Calculated properties

With LDA, we obtain for Ag₄GaSnSb₂ in Pmm2 a calculated band gap of 0.00 eV.

Calculations on the (101) surface of InBi in P4/nmm (10.4 Å film) with HSE06 (remark: doubtful: it includes the strain energy of another functional's geometry) yield a surface energy of 0.32 J/m².

Calculations on SrSiAs₂ in I-42d with PBEsol yield a formation energy of -0.61 eV per atom.

Calculations on a (001) film of BaRhIn2 (about 8 Å thick, with Ga for the outermost In) with PBEsol yield a work function of 3.60 eV.

Calculations on CdZn₅SSe₅ in P3m1 with r2SCAN yield a lattice constant a of 4.022 Å and a lattice constant c of 19.86 Å.

Calculations on substitutional arsenic on the sulfur site (As_S) in ZrSn₂S₆ in P-31m (1/18 substitution) with MACE-MPA-0+D3(BJ) (machine-learned potential) yield a substitution energy of 1.78 eV.

With PBEsol, we obtain for Sr2Ag2Ga in C2/c a density of states within about 0.2 eV of the Fermi level of 0.611 states/eV per atom, a shear modulus (Hill average) of 16.34 GPa, a Young's modulus (Hill average) of 43.43 GPa, a Poisson's ratio (Hill average) of 0.329, a longitudinal speed of sound in a polycrystal of 3.275 km/s and a transverse speed of sound in a polycrystal of 1.655 km/s.

Calculations on the (11-20) surface of SrPtZn in P63/mmc (8.7 Å film) with AM05 yield a work function of 2.41 eV.

Calculations on Na2Nb2Se3S in P3m1 with PBEsol+DMFT yield a largest lasting moment of a d shell in the paramagnet of 0.032 μB and a largest instantaneous moment of a d shell of 1.688 μB.

Calculations on a (110)-oriented Ba₃Ca surface in P4/mmm (slab thickness = 6.8 Å) with TM yield a calculated band gap of 0.00 eV.

Calculations on a neutral Ti vacancy (site 4 of 4) in Ti3Te5 in P-1 (32-atom cell, Te-rich) with BEEF-vdW (remark: doubtful: it includes the strain energy of another functional's geometry) yield a formation energy of 0.30 eV.

Calculations on Mn substituting for Co (site 2 of 2) in NbWIr3Co3 in Amm2 (1 in 12) with HSE12s yield a density of states within about 0.4 eV of the Fermi level of 0.367 states/eV per atom, a spin polarisation near the Fermi level of 14.75 %, a net spin moment of the cell of 23.46 μB and a largest spin moment on one atom of 4.054 μB.

Calculations on a sheet of In2TeS in R3m (3 layers) with rVV10 yield a cleavage energy of 0.36 J/m².

With r2SCAN, we obtain for Sn₄Ge₁₁Si in P3m1 a lattice constant a of 4.152 Å and a lattice constant c of 27.45 Å.

Calculations on Na₂MgSnSe₄ in I-4 with r2SCAN yield a hole mass (harmonic mean over directions) of 0.650 m_e, a shear modulus (Hill average) of 7.30 GPa, a Young's modulus (Hill average) of 19.85 GPa, an elastic constant C11 of 50.77 GPa and an elastic constant C12 of 22.20 GPa.

Calculations on substitutional lutetium on the niobium site (Lu_Nb) (next to 5 Au and 9 Nb) in Nb₃Au₂ in I4/mmm (1/15 substitution) with r2SCAN yield a lattice constant a of 3.418 Å, a lattice constant c of 15.40 Å, a mean distance from the doped site to its 14 nearest neighbours of 3.099 Å and a change in volume per atom of 1.668 %.

Calculations on a free-standing 2D crystal of VSnSe₄ in C2/m (2 ML) with r2SCAN+D3(BJ) yield a magnetic moment of 0.18 μB per atom.

With HSE06, we obtain for a (100) film of YNi2Zn4 (about 10 Å thick (on the ordered crystal's own axes), with Mg for the outermost Zn) a calculated band gap of 0.00 eV.

Calculations on Cl substituting for S in MoCS in Cmc21 (1 in 12) with BLYP yield a density of states within about 0.4 eV of the Fermi level of 0.239 states/eV per atom.

Calculations on a neutral iridium vacancy defect (Vac_Ir) (next to 6 Fe and 6 Ir) in FeIr₂ in P2₁/m (supercell size: 24 atoms) with PBEsol yield a mean outward shift of the defect site's first shell of neighbours of -0.022 Å and a largest shift of a host atom of 0.050 Å.

Calculations on neutral antisite magnesium on the indium sublattice (Mg_In) in MgInCl₃ in Pm-3m (supercell size: 40 atoms) with r2SCAN+rVV10 (remark: doubtful: the cell's symmetry or starting geometry may have kept it from a lower structure) yield a net spin moment of the cell of 1 μB and a largest spin moment on one atom of 0.691 μB.

With r2SCAN, we obtain for substitutional phosphorus on the sulfur site (P_S) in Hf₄SeS in P-6m2 (1/4 substitution) a substitution energy of 0.54 eV.

With HSE06, we obtain for H₄CuBO₄Cl in P4/n (remark: doubtful) a calculated widest gap near the Fermi level of 3.563 eV.

Calculations on Zn₃S₂Te in P6₃mc with MACE-MPA-0 (machine-learned potential) yield a shear modulus (Hill average) of 21.70 GPa, a Young's modulus (Hill average) of 57.22 GPa, an elastic constant C11 of 80.22 GPa, an elastic constant C12 of 40.39 GPa, an elastic constant C13 of 31.06 GPa and an elastic constant C33 of 109.9 GPa.